DFT results

1. TaNb3N4 (R-3m, #166): optB88-vdW (remark: doubtful: it includes the strain energy of another functional's geometry) formation energy from the elements -1.2 eV atom⁻¹
2. In2PN (P4/mmm, #123): PET-OMat-S (machine-learned potential) formation energy from the elements 0.4 eV atom⁻¹
3. SrZnTaO4 (I4mm): DFT (PBEsol) formation energy from the elements -2.3 eV atom⁻¹
4. MnFe2Al (I4/mmm, #139): rVV10 (remark: doubtful: it includes the strain energy of another functional's geometry) formation energy from the elements -0.2 eV atom⁻¹
5. Y2Sc3AlN6 (P3m1, #156): DFT (PBEsol) formation energy from the elements -1.8 eV atom⁻¹
6. cubic lead hafnium oxide: DFT (PBEsol) formation energy from the elements -2.6 eV atom⁻¹
7. AuBiS2 (P3m1): SevenNet-0 (machine-learned potential) (remark: doubtful: it includes the strain energy of another functional's geometry) formation energy from the elements -0.1 eV atom⁻¹
8. 1T-HfSe2 (P-3m1): DFT-LDA formation energy from the elements -1.4 eV atom⁻¹
9. half-Heusler YNiSb: PET-OMat-S (machine-learned potential) formation energy from the elements -0.9 eV atom⁻¹
10. InGaAs2 (Cm), Cm order with 56% unlike pairs: PET-OMat-S+D3(BJ) (machine-learned potential) formation energy from the elements -0.2 eV atom⁻¹
11. CaCuOS (Cmcm, #63): MACE-MPA-0 (machine-learned potential) (remark: doubtful: it relaxed to a cell whose proportions differ from the given one's by over 8%) formation energy from the elements -1.5 eV atom⁻¹
12. SnGe2SiO8 (Immm, #71): DFT (PBE) (remark: doubtful: it includes the strain energy of another functional's geometry) formation energy from the elements -1.8 eV atom⁻¹
13. cubic BaTiO3 (Pm-3m), started as Pm-3m: DFT (PBE) formation energy from the elements -3.1 eV atom⁻¹ [expt.: BaTiO3 (P4mm): formation enthalpy = -394.8 kcal/mol]
14. LaFeO2S (P4/mmm, #123): DFT (PBE) formation energy from the elements -1.7 eV atom⁻¹
15. NaAuCl2 (Amm2, #38): PBE+D4 (remark: doubtful: it includes the strain energy of another functional's geometry) formation energy from the elements -0.8 eV atom⁻¹
16. Pb3S2Se (P-3m1): r2SCAN meta-GGA formation energy from the elements -0.7 eV atom⁻¹
17. SnGe7C4 (Cm): MACE-MPA-0 (machine-learned potential) formation energy from the elements 0.5 eV atom⁻¹
18. HfIr2 (Fd-3m): optB88-vdW formation energy from the elements -0.7 eV atom⁻¹
19. Ca2FeTaO6 (P4/mmm): DFT (PBE) formation energy from the elements -2.5 eV atom⁻¹
20. ZnTiBr6 (R-3, #148): PET-MAD-S 1.6 (machine-learned potential) formation energy from the elements -1.2 eV atom⁻¹
21. Ba2PbSnO6 (Fm-3m): DFT (PBE) formation energy from the elements -1.9 eV atom⁻¹
22. Cs2LiSbBr6 (P4/mmm): DFT-LDA formation energy from the elements -1.5 eV atom⁻¹
23. In4TeSeS2 (P3m1, #156): rVV10 (remark: doubtful: it includes the strain energy of another functional's geometry) formation energy from the elements -0.5 eV atom⁻¹
24. MgSiSb2 (R3m): DFT (PBEsol) formation energy from the elements 0.1 eV atom⁻¹